DFT results

Pt<sub>2</sub>Al [P6<sub>3</sub>/mmc, hexagonal] by r2SCAN meta-GGA → volume per atom 14.7 Å^3/atom
BeHg3S4 [P-43m], +2.4% biaxial strain in the (001) plane by PET-OMat-S (machine-learned potential) → volume per atom 23.5 Å^3/atom
Mg<sub>2</sub>TaO<sub>3</sub> [P-3m1, trigonal] by DFT-LDA → volume per atom 9.4 Å^3/atom
Ag<sub>2</sub>HgZrS<sub>2</sub>Te<sub>2</sub> [C2, monoclinic] by r2SCAN meta-GGA → volume per atom 28.9 Å^3/atom